Computed values

| crystal | symmetry | system | functional | remark | result |
|---|---|---|---|---|---|
| amorphous SiO2 with 4.1×10¹⁴ OH/cm² | - | reaction O-H* + MoCl5 → O-MoCl4* + HCl at a full inhibitor layer of 1,2,4-triazole (bound by triazole + OH* → C2H2N3* + H2O; 3.4 per nm²), A = 1.45 nm², P = 10 Pa | transition-state theory on r2SCAN+rVV10 | not checked against measurements; one patch of a glass that a learned potential made; the slab has a lower form; with estimated vibrations | log10 of the net rate per site in s⁻¹, ignoring competing reactions (250 °C) -21.1; log10 of the net rate per site in s⁻¹, ignoring competing reactions (400 °C) -16.5; log10 of the net rate per site in s⁻¹, ignoring competing reactions (550 °C) -13.5 |
| amorphous indium gallium zinc oxide (In:Ga:Zn = 4:2:3 in atomic ratio) with interstitial hydrogen | - | site mean | HISS | a learned potential made the glass; not checked against measurements | transition level below conduction band (+1/-1, counting only the hydride at -1) -0.68 eV |
| clean (-111)-oriented monoclinic HfO2 surface | - | surface Hf atom (bonded to 6 O, and to O of the adsorbate; 1.4 Å below the adsorbate-free surface's top heavy atom) beside intact adsorbed MoO2Cl2, at a coverage of 0.76/nm² | HSE06 ΔSCF on r2SCAN+rVV10 geometries | its lab check passed, but had no case like this; less sure for a transition metal in a compound | core-level Hf 4f7/2 binding-energy shift (relative to the substrate's own line) -0.04 eV |
| isolated Fe⁰–Se⁰ atom pair | - | lowest unrestricted SCF solution located | scalar-relativistic LDA | unlike r2SCAN's | net number of unpaired spins (0.4 Å apart) 0.00; net number of unpaired spins (1.2 Å apart) 0.00; net number of unpaired spins (1.3 Å apart) 0.00; net number of unpaired spins (1.4 Å apart) 2; net number of unpaired spins (1.5 Å apart) 2 |
| CH3CH2CH2CH3* dissociation to CH3CH2CH2CH2* + H* at the (211) surface of rhodium | - | - | harmonic transition-state theory on optB88-vdW//rev-vdW-DF2 | the same calculation in rev-vdW-DF2 missed its lab check on barriers | log10 of the forward rate constant in s⁻¹ (200 °C) 6.7; log10 of the forward rate constant in s⁻¹ (300 °C) 7.6; log10 of the forward rate constant in s⁻¹ (400 °C) 8.3; log10 of the backward rate constant in s⁻¹ (300 °C, per site at unit coverages) 6.5; log10 of the reaction probability per collision from the gas (300 °C) -1.2 |
| cubic Mo | Im-3m | edge dislocation with a ⟨100⟩ Burgers vector, b = ⟨100⟩, ξ ∥ ⟨011⟩, (011) glide plane, periodic array of dipoles with cores spaced 20 Å | r2SCAN on PBEsol geometries | not checked against measurements | line energy (core and elastic parts) 2.600 eV/Å |
| HfZrO4 | Pc | Al on Zr's site, polar orthorhombic phase, Hf and Zr in alternate (001) planes, charge -1, atom: O with 1 Al at 2.04 Å, 2 Hf at 2.09 to 2.22 Å and 1 Zr at 2.37 Å, 2.0 Å from the defect | PBEsol ΔSCF on r2SCAN geometries | such values missed their lab check | core-level O 1s binding-energy shift (relative to the same site in the perfect crystal) -0.47 eV; core-level O 1s binding-energy shift (relative to the mean over O's sites in the perfect crystal) -0.25 eV |
| HBr adsorbed on a clean amorphous InGaZnO4 surface | - | coverage 0.86 per nm², reacted: split into Br (on Zn) and H (on O), 1 Br-H bond opened | r2SCAN+rVV10 | one small patch, and a learned potential made the glass | nonlocal dispersion term of the adsorption energy -0.18 eV |
| wurtzite ZnO | - | pair made of a copper atom occupying a zinc lattice site and an indium atom occupying a zinc lattice site (Cu_Zn–In_Zn), charge 0, atom: O with 2 Zn at 1.96 Å, 1 In at 2.03 Å and 1 Cu at 2.24 Å, 2.0 Å from the defect | HSE06 ΔSCF on r2SCAN geometries | such values missed their lab check | core-level O 1s binding-energy shift (relative to the perfect crystal) -0.20 eV |
| non-crystalline In–Ga–Zn oxide with [In]:[Ga]:[Zn] = 4:1:1 | - | In atom (neighbours O at 2.04, 2.08, 2.09 and 2.09 Å; H at 2.21 Å; nearest metal Zn at 3.12 Å; 2.21 Å from the defect) at interstitial H (charge 0; as H on metal; nearest metals Zn at 2.0 Å, In at 2.2 Å, Zn at 2.6 Å, In at 2.8 Å and In at 3.1 Å) | HSE06 on r2SCAN geometries | a learned potential made the glass; the structure isn't a minimum in HSE06; this method's Ga and In couplings were 30 to 70% too small in two measured radicals; the isotropic part lacks core polarization; this form is never the stable one in HSE06 | isotropic ¹¹⁵In hyperfine coupling -300 MHz; principal ¹¹⁵In hyperfine value (smallest in size) -276 MHz; principal ¹¹⁵In hyperfine value (middle in size) -309 MHz; principal ¹¹⁵In hyperfine value (largest in size) -315 MHz |
| reaction Ru(cod)(CO)3(g) + 11 O2(g) → Ru(s) + 8 CO2(g) + 3 CO(g) + 6 H2O(g) | - | cod: 1,5-cyclooctadiene | RPBE//rev-vdW-DF2 | this method missed its lab check, putting depositions too far uphill | electronic reaction energy -43.08 eV; reaction free energy with each gas at 1 bar (200 °C) -46.44 eV; reaction free energy with each gas at 1 bar (300 °C) -47.15 eV; reaction free energy with each gas at 1 bar (400 °C) -47.85 eV |
| α-Al2O3(0001) (hydroxylated, bridging OH: 15.3 nm⁻²) | - | band of the bend of OH bonded to two Al (the highest in wavenumber of 4 such; one mode per cell) at the reacting site before the step O-H* + SiMe3Cl → O-SiMe3* + HCl, cell area 1.4 nm² | HSE06-D3(BJ) | such values missed their lab check in r2SCAN+rVV10 | harmonic wavenumber 977 cm-1 |